Calculated properties

formula, case, method, result
the gas-phase ligand exchange TaI5 + SiCl4 → TaClI4 + SiCl3I, -, ωB97M-V//ωB97X-D3(BJ), Eckart transmission coefficient for the highest-energy transition state at 100 °C 1; Eckart transmission coefficient for the highest-energy transition state at 200 °C 1; Eckart transmission coefficient for the highest-energy transition state at 300 °C 1; Eckart transmission coefficient for the highest-energy transition state at 400 °C 1
gas-phase ligand exchange MoO2(acac)2 + BH3 → MoH(O)2(acac) + BH2OC(CH3)(CHC(CH3)(O)), acac: acetylacetonate, ωB97M-V//ωB97X-D3(BJ) (ωB97X-V for some structures), Eckart transmission coefficient for the highest-energy transition state at 100 °C 1; Eckart transmission coefficient for the highest-energy transition state at 200 °C 1; Eckart transmission coefficient for the highest-energy transition state at 300 °C 1; Eckart transmission coefficient for the highest-energy transition state at 400 °C 1
"protolysis of Rh(MeCp)(C6H8) with N₂H₄ in the gas phase, yielding Rh(NH₂NH)(C6H8) + MeCpH", "MeCpH: 1-methylcyclopentadiene, chd: 1,3-cyclohexadiene", ωB97M-V//ωB97X-D3(BJ), Eckart transmission coefficient for the highest-energy transition state at 100 °C 1.1; Eckart transmission coefficient for the highest-energy transition state at 200 °C 1.1; Eckart transmission coefficient for the highest-energy transition state at 300 °C 1; Eckart transmission coefficient for the highest-energy transition state at 400 °C 1
homogeneous gas-phase protolytic reaction between HfCl₄ and HBr producing HfBrCl₃ and HCl, -, ωB97M-V//ωB97X-D3(BJ), Eckart transmission coefficient for the highest-energy transition state at 100 °C 1.1; Eckart transmission coefficient for the highest-energy transition state at 200 °C 1.1; Eckart transmission coefficient for the highest-energy transition state at 300 °C 1; Eckart transmission coefficient for the highest-energy transition state at 400 °C 1
CrO₂Cl₂ + AlH(CH₃)₂ → CrH(O)₂Cl + Al(CH₃)₂Cl (gas-phase ligand exchange), -, ωB97M-V//ωB97X-D3(BJ), Eckart transmission coefficient for the highest-energy transition state at 100 °C 1; Eckart transmission coefficient for the highest-energy transition state at 200 °C 1; Eckart transmission coefficient for the highest-energy transition state at 300 °C 1; Eckart transmission coefficient for the highest-energy transition state at 400 °C 1
"gas-phase protonolysis of the hfac ligand of Ir(hfac)(CO)₂ by N₂H₄, forming Ir(NH₂NH)(CO)₂ and Hhfac", "Hhfac: hexafluoroacetylacetone (enol), hfac: hexafluoroacetylacetonate", ωB97M-V//ωB97X-D3(BJ), Eckart transmission coefficient for the highest-energy transition state at 100 °C 1; Eckart transmission coefficient for the highest-energy transition state at 200 °C 1; Eckart transmission coefficient for the highest-energy transition state at 300 °C 1; Eckart transmission coefficient for the highest-energy transition state at 400 °C 1
gas-phase reaction MoCp2 + cyclo[NHSiH2NHSiH2] → MoH(cyclo[NSiH2NHSiH2])Cp2, second reactant: a molecular model of a silazane ring of two Si; surface modeled: silicon nitride, ωB97M-V//ωB97X-D3(BJ), Eckart κ(T) at T = 100 °C for the highest TS of the reaction on the singlet surface 2.7; Eckart κ(T) at T = 200 °C for the highest TS of the reaction on the singlet surface 1.8; Eckart κ(T) at T = 300 °C for the highest TS of the reaction on the singlet surface 1.5; Eckart κ(T) at T = 400 °C for the highest TS of the reaction on the singlet surface 1.3
reaction of MoOCl₃ with SiH₂Cl₂ to form MoO(SiHCl₂)Cl₂ and HCl in the gas phase, -, ωB97M-V//ωB97X-D3(BJ), Eckart transmission coefficient for the highest-energy transition state at 100 °C 1.4; Eckart transmission coefficient for the highest-energy transition state at 200 °C 1.2; Eckart transmission coefficient for the highest-energy transition state at 300 °C 1.2; Eckart transmission coefficient for the highest-energy transition state at 400 °C 1.1
gas-phase oxygen transfer Rh(acac)(cod) + N2O → RhO(acac)(cod) + N2, "acac: acetylacetonate, cod: 1,5-cyclooctadiene", ωB97M-V//ωB97X-D3(BJ), Eckart tunneling coefficient at the highest-lying TS of the triplet channel at 100 °C 1.2; Eckart tunneling coefficient at the highest-lying TS of the triplet channel at 200 °C 1.1; Eckart tunneling coefficient at the highest-lying TS of the triplet channel at 300 °C 1.1; Eckart tunneling coefficient at the highest-lying TS of the triplet channel at 400 °C 1.1
homogeneous gas-phase protolytic reaction between Mo(CH₃O)₂Cl₃ and CH₃OH producing Mo(CH₃O)₃Cl₂ and HCl, -, ωB97M-V//ωB97X-D3(BJ), Eckart transmission coefficient for the highest-energy transition state at 100 °C 1; Eckart transmission coefficient for the highest-energy transition state at 200 °C 1; Eckart transmission coefficient for the highest-energy transition state at 300 °C 1; Eckart transmission coefficient for the highest-energy transition state at 400 °C 1
gas-phase insertion TaH3Cp2 + SiH2 → TaH2(SiH3)Cp2, -, ωB97M-V//ωB97X-D3(BJ), Eckart transmission coefficient for the highest-energy transition state at 100 °C 1; Eckart transmission coefficient for the highest-energy transition state at 200 °C 1; Eckart transmission coefficient for the highest-energy transition state at 300 °C 1; Eckart transmission coefficient for the highest-energy transition state at 400 °C 1
gas-phase protolysis Rh(EtCp)(cod) + CH3OH → Rh(CH3O)(cod) + EtCpH, "EtCpH: 1-ethylcyclopentadiene, cod: 1,5-cyclooctadiene", ωB97M-V//ωB97X-D3(BJ), Eckart transmission coefficient for the highest-energy transition state at 100 °C 1; Eckart transmission coefficient for the highest-energy transition state at 200 °C 1; Eckart transmission coefficient for the highest-energy transition state at 300 °C 1; Eckart transmission coefficient for the highest-energy transition state at 400 °C 1
gas-phase abstraction from Ta(CH₃)₃Cl₂ by OH to form Ta(CH₂)(CH₃)₂Cl₂ and H₂O, -, ωB97M-V//ωB97X-D3(BJ), Eckart transmission coefficient for the highest-energy transition state at 100 °C 1; Eckart transmission coefficient for the highest-energy transition state at 200 °C 1; Eckart transmission coefficient for the highest-energy transition state at 300 °C 1; Eckart transmission coefficient for the highest-energy transition state at 400 °C 1
protolytic ligand substitution of MoBr₄(g) with (CH₃)₂NNH₂(g) that produces Mo(CH₃N(CH₃)NH)Br₃(g) and releases HBr(g), -, ωB97M-V//ωB97X-D3(BJ), Eckart transmission coefficient for the highest-energy transition state at 100 °C 1; Eckart transmission coefficient for the highest-energy transition state at 200 °C 1; Eckart transmission coefficient for the highest-energy transition state at 300 °C 1; Eckart transmission coefficient for the highest-energy transition state at 400 °C 1
gas-phase abstraction from MoO₂F₂ by SiCl₃ to form MoO₂F and SiCl₃F, -, ωB97M-V//ωB97X-D3(BJ), Eckart transmission coefficient for the highest-energy transition state at 100 °C 1; Eckart transmission coefficient for the highest-energy transition state at 200 °C 1; Eckart transmission coefficient for the highest-energy transition state at 300 °C 1; Eckart transmission coefficient for the highest-energy transition state at 400 °C 1
the gas-phase silylation VCl4 + Si2Cl6 → V(SiCl3)Cl3 + SiCl4, -, ωB97M-V//ωB97X-D3(BJ), Eckart transmission coefficient for the highest-energy transition state at 100 °C 1; Eckart transmission coefficient for the highest-energy transition state at 200 °C 1; Eckart transmission coefficient for the highest-energy transition state at 300 °C 1; Eckart transmission coefficient for the highest-energy transition state at 400 °C 1